Q: What does r2SCAN meta-GGA give for NaSc(SO4)2 [C2/m]?
A: The energy separation between the two highest valence bands is 0.15 eV.

Task: estimate the r2SCAN meta-GGA result for ScAu6In [C2/m].
Answer: CIE L* 84, CIE 1976 a* coordinate 1, CIE b* 5 and chroma C* 5

Q: What does r2SCAN meta-GGA give for Mg3Rh2Ga2 [R-3m]?
A: The V/N is 16.3 A^3/atom.

Q: What does r²SCAN+U give for Mo2(PO4)(P2O7) [C2]?
A: The distance between the nearest phosphorus and oxygen atoms is 1.49 Å and the distance between the nearest molybdenum and oxygen atoms is 1.92 Å.